Calculated properties

At the PBEsol ΔSCF on r²SCAN+rVV10 geometries level, an O atom (bonded to C, and to Ru of the surface; one of 3 alike) of intact adsorbed W(CO)6 on bare Ru(0001) (coverage 0.99 per nm²) (remark: its lab check passed, but had no case like this; at best metastable, as a reacted form is lower) shows a core-level O 1s binding energy (from the Fermi level, calibrated to one measured line) of 530.96 eV.
At the optB86b-vdW on r²SCAN geometries level, Ir$_\text{Cu}$ in Cu (Fm-3m) (remark: not checked against measurements) shows a solution energy (against bulk Ir) of 0.34 eV.
According to PBE0-D3(BJ)//ωB97X-D3(BJ), the gas-phase electron-impact dissociative ionization MoFCl$_4$ + e⁻ → F⁺ + MoCl$_4$ + 2e⁻ (remark: not checked against measurements) has a thermochemical threshold energy at 0 K of 20.66 eV.
At the PBE0-D3(BJ)//ωB97X-D3(BJ) level, an intermediate of the gas-phase reaction Mo(MeCp)(CO)2(NO) + Si(NH2)4 → Mo(NH2)(CO)2(NO) + Si(NH2)3(cyclo[C(CH3)CHCHCHCH]) (singlet, with both the old and the new bonds; second reactant: a molecular model of an amino group; surface modeled: silicon nitride) (remark: not checked against measurements) shows an enthalpy at 298 K relative to the separated reactants of 117.5 kJ/mol.